First-principles data

formula, space group, system, method, remark, result, experiment
Ir2La2P3Pt2, I-4m2, -, r²SCAN, -, bulk modulus B 166 GPa, -
Li2NaNbO4, Pmn21, -, DD-r²SCANH with spin-orbit coupling, -, excess of the smallest direct bandgap over the fundamental bandgap at the DD-r2SCANH level 0.18 eV, -
O4TiV, P21, -, r²SCAN+rVV10, -, average volume per atom 10 Å3/atom, -
Cl6Fr2LuNa, Fm-3m, -, r²SCAN+rVV10, -, average volume per atom 30 Å3/atom, -
Ni5Rb2Se5, Immm, -, r²SCAN, the magnetic order is undecided, maximum on-site magnetic moment 0.95 Bohr magnetons; saturation magnetisation μ_0M_s 0.25 T; magnitude of the spin polarization at the Fermi level 39 %; energy by which FM order is favored over the best competing order 2 meV per magnetic atom, -
K6Pr4Te5, P-3m1, -, r²SCAN, -, crystallographic density D_x 3.32 g/cm^3; E_hull (compound itself excluded from the hull) 62 meV/atom; electronic DOS g(E_F) 0.52 per eV per atom, -
B2Na3Nb3O12, Cc, -, r²SCAN, -, net magnetic moment μ 0.0 Bohr magnetons per atom, -
LiNdPb6, Fm-3m, -, r²SCAN, 4f moments left out, net magnetic moment μ 0.0 Bohr magnetons per atom, -
Pd2ZnZr, Fm-3m, -, r²SCAN, -, formation energy from the elements -0.7 eV/atom, -
Li2CoMn3O8, R-3m, -, r²SCAN+U, -, crystallographic density D_x 4.37 g/cm^3, -
CrLiSe2, Fd-3m, -, r²SCAN, -, conduction-band-edge exchange splitting ΔE_ex 0.47 eV, -
AlLi2NiO4, P2/m, -, r²SCAN+U, the crystal is unstable, O2 release energy 1.53 eV per molecule, -
LiMgAlAs2, P3m1, -, GGA-PBE, -, average volume per atom 20 Å3/atom, -
IrRhY, Cmcm, treated as non-magnetic, r²SCAN, -, formation energy from the elements -0.8 eV/atom, -
AgBa2Sb, Fm-3m, -, r²SCAN+rVV10, -, crystallographic density D_x 5.94 g/cm^3; E_hull (compound itself excluded from the hull) 48 meV/atom; cohesive energy per atom 3.47 eV/atom, -
GdLaSb4, Cmc21, -, r²SCAN, -, modulus of rigidity (G) 31 GPa; elastic modulus (E) 78 GPa, -
cobalt aluminum oxide, Fd-3m, -, r²SCAN+U, -, crystallographic density D_x 4.41 g/cm^3; E_hull (compound itself excluded from the hull) -55 meV/atom, density = 4.37 g/cm³ (cubic)
CaCo2Fe3, P6/mmm, -, r²SCAN, -, average volume per atom 15 Å3/atom, -
2H delafossite silver aluminum oxide, -, -, "r²SCAN+rVV10, under hydrostatic pressure", -, bulk modulus from hydrostatic compression 177 GPa, -
Cs3Ag3C16Cl6, Pc, no spin, r²SCAN+rVV10, -, theoretical E_g 0.2 eV, -
Rh3Te, P63/mmc, -, GGA-PBE, -, bulk modulus B 179 GPa, -
BaBr3Cs, Cmcm, -, r²SCAN, -, average volume per atom 42 Å3/atom, -
Cs4IrNi3O8, Amm2, -, r²SCAN, the magnetic order is undecided, maximum on-site magnetic moment 1.13 Bohr magnetons; saturation magnetisation μ_0M_s 0.03 T; energy by which FM order is favored over the best competing order -3 meV per magnetic atom, -
Br4N2SrTi2, P21/m, -, r²SCAN+rVV10, -, crystallographic density D_x 4.14 g/cm^3; E_hull (compound itself excluded from the hull) 88 meV/atom; cohesive energy per atom 4.85 eV/atom, -
GeB4O8, C2/c, compare: mixture, LDA, -, volume in the local-density approximation 10.20 Å3/atom; LDA formation energy -2.456 eV/atom, -
B4Cu4S7, C2, -, r²SCAN, -, formation energy from the elements -0.2 eV/atom, -
lithium metavanadate, C2/m, -, r²SCAN+U, -, net magnetic moment μ 0.0 Bohr magnetons per atom, -
Ca2CrO6Ru, R-3, -, r²SCAN+U, -, maximum on-site magnetic moment 2.25 Bohr magnetons; saturation magnetisation μ_0M_s 0.00 T; energy by which FM order is favored over the best competing order -185 meV per magnetic atom, -
LaPbSe6Tl, I422, -, r²SCAN, -, crystallographic density D_x 6.82 g/cm^3; E_hull (compound itself excluded from the hull) 68 meV/atom; cohesive energy per atom 3.51 eV/atom, -
molybdenum difluoride dioxide, Fmm2, -, r²SCAN+rVV10, -, net magnetic moment μ 0.0 Bohr magnetons per atom, -
BaFeIrNaO6, R3, -, r²SCAN+U, -, crystallographic density D_x 6.84 g/cm^3; E_hull (compound itself excluded from the hull) 41 meV/atom, -
anti-K2NiF4-type Br2K4O, -, -, r²SCAN+rVV10, -, bulk modulus B 20 GPa, -